With r²SCAN, we obtain for orthorhombic Ag4In [Pnma, #62] a shear modulus of 23 GPa and a Young's modulus of 63 GPa. With r²SCAN, we obtain for orthorhombic HfIrZn [Pnma, #62] a theoretical band gap of 0.00 eV. With r2SCAN+rVV10, we obtain for monoclinic Ba2Mg2P3 [C2/m, #12] an energy of formation of -1.15 eV per atom. With r²SCAN, we obtain for tetragonal Y4NS3 [I4/mmm, #139] a shear modulus of 66 GPa and a Young's modulus of 164 GPa. With r²SCAN, we obtain for monoclinic Sr3AlGe2 [C2/m, #12] a bulk modulus of 33 GPa. Calculations on a (130)-oriented CrB-type HfAl surface with GGA-PBEsol yield a surface energy of 2.03 J/m². Calculations on a (110)-oriented orthorhombic RhCuGa2 surface [Cmme, #67] with RPBE (remark: on (110), next to Cu, Ga and Rh) yield a barrier to splitting gaseous N2 in RPBE of 3.94 eV, an energy of N2's fragments side by side in RPBE of 3.23 eV and a transition-state energy for splitting N2 in RPBE of 3.937 eV. Calculations on a (10-14)-oriented rhombohedral TaNbC2 surface [R-3m, #166] with GGA-PBEsol yield a surface energy of 1.78 J/m². Calculations on monoclinic MnCr2Te4 [C2/m, #12] with HSE yield a theoretical band gap of 0.00 eV. Calculations on triclinic Y36NbW5O72 [P-1, #2] with HSE yield a theoretical band gap of 0.00 eV. With GGA-PBEsol, we obtain for a (110)-oriented tetragonal Hf3Ge2 surface [P4/mbm, #127] a work function of 4.30 eV. Calculations on orthorhombic Zr3SnC [Cmcm, #63] with r²SCAN yield a density of 7.06 g/cm³, an energy above competing phases of -19 meV/atom, a cohesive energy of 6.38 eV/atom and a states at Fermi level of 0.48 per eV per atom. Calculations on Cd2ZnSe3 [Imm2] with r²SCAN yield a shear modulus of 19 GPa and a Young's modulus of 51 GPa. Calculations on monoclinic Pb2Ti3O8 [C2/m, #12] (temperature: 300, carriers: electrons, doping: 19) with phonons at Γ and the response to a field (r2SCAN+rVV10) yield a static permittivity, as AMSET was given it of 52.4 and a polar phonon's effective energy of 60 meV. With r²SCAN, we obtain for a (100)-oriented triclinic Y6Bi17FeO36 surface [P1, #1] (remark: perhaps lowered by a distortion) a surface energy of 0.41 J/m². Calculations on Sr3GeO5 [P4/ncc] with r²SCAN yield a net moment of 0.00 μB per atom. With r²SCAN, we obtain for a (130)-oriented orthorhombic YGe3 surface [Cmcm, #63] a surface energy of 0.93 J/m². With r2SCAN+rVV10, we obtain for monoclinic Hg3TeSe2 [Cc, #9] a net moment of 0.00 μB per atom. With r2SCAN+rVV10, we obtain for a (-111)-oriented triclinic Au3Ga(NO2)4(NO3)16 surface [P-1, #2] a surface energy of 0.26 J/m². Calculations on a (11-1)-oriented monoclinic barium pentatitanate surface [P2_1/c, #14] with r²SCAN yield a surface energy of 0.93 J/m². With r2SCAN+rVV10, we obtain for orthorhombic Ag5Cd3 [Cmmm, #65] a net moment of 0.00 μB per atom. Calculations on the (010) surface of NbW4 [C2/m] with r²SCAN yield a work function of 4.69 eV. With r²SCAN, we obtain for Ruddlesden-Popper Sr3Mo2O7 [I4/mmm, #139] a volume of 13.6 Å³ per atom. Calculations on tetragonal PWO with r²SCAN yield a density of 8.35 g/cm³, an energy above competing phases of -66 meV/atom and a cohesive energy of 5.75 eV/atom. In the lab, it shows a density of 8.28 g/cm³ (tetragonal). Calculations on a (10-14)-oriented rhombohedral Lu3Fe7Co2 surface [R-3m, #166] with r²SCAN yield a surface energy of 2.09 J/m². With r²SCAN, we obtain for a (010)-oriented orthorhombic Sr2Ni9Sb surface [Cmmm, #65] a surface energy of 1.19 J/m². Calculations on tetragonal Li2HgSiTe4 [I-42m, #121] with HSE06+D3 yield a theoretical band gap of 1.74 eV. With r²SCAN, we obtain for trigonal CaMg2As2 [P-3m1, #164] a bulk modulus of 55 GPa. With G0W0@r2SCAN, we obtain for trigonal ScGeTe3 [P-31m, #162] (start: r²SCAN) a least direct gap by G0W0 from r2SCAN of 1.70 eV and an excess of the least direct gap over the band gap by G0W0 from r2SCAN of 0.41 eV. With HSE, we obtain for LuAlO3 [P63cm] a theoretical least direct gap of 5.63 eV and a theoretical band gap with spin-orbit coupling of 5.61 eV. With RPBE, we obtain for a (021)-oriented orthorhombic Dy3Ni3Cu surface [Cmcm, #63] an adsorption energy of H by RPBE of -0.56 eV, an adsorption energy of S by RPBE of -2.727 eV and an adsorption energy of H less that of S by RPBE of 2.17 eV. Calculations on corundum-type Mg4Nb2O9 with DD-r2SCANH with spin-orbit coupling yield a theoretical band gap of 6.59 eV.